crystal  system  method  remark  energy cost of removing a neutral SiF group with both fragment and surface held rigid [eV]
initially bare Si(100), with buckled dimers (p(2×2)), then modified (added HF: 3.4 per nm²)  recoil ejection of SiF from the surface, kick along the outward normal to the group SiF as a whole, which has 3 Si-Si bonds to the surface and whose Si lies 1.51 Å below the highest atom, 1.18 nm² cell at 0 K  DFT (r2SCAN)  this method missed its lab check on differences between elements' cohesive energies  6.39